Formula	System	Functional	Remark	Ground-state IAO charge of Zn [e]
amorphous Al₂O₃ on an amorphous InGaZn₄O₇ substrate	Zn atom (bonded to 3 O at 1.86 to 1.91 Å; 3.0 Å from the defect's centre; 1.6 Å into the amorphous InGaZn4O7 from the interface) at an O vacancy with added S (charge +6; 0.9 Å into the amorphous Al2O3 from the interface) in a stack	HSE06 hybrid DFT	one small model of the interface; includes a wider rearrangement of the stack; an unsure alignment; atoms move off their sites; the passivant doesn't stay bonded at the defect	1.47